{"formula": "Cd3HgS3Se (010) surface", "sg": "Cm, No. 8", "case": "4.2 Å slab", "xc": "vdW-DF2", "electron affinity [eV]": 4.41}
{"formula": "Fr2N2Br (010) surface", "sg": "C2/m, No. 12", "case": "9.9 Å slab", "xc": "DFT (r2SCAN)", "surface energy [J/m2]": 0.17}